## rhombohedral Bi2Ni2BaO8 in R-3, rhombohedral
MACE-MPA-0 (machine-learned potential) results
remark: doubtful: it relaxed to a cell whose proportions differ from the given one's by over 8%
bulk modulus: 54 GPa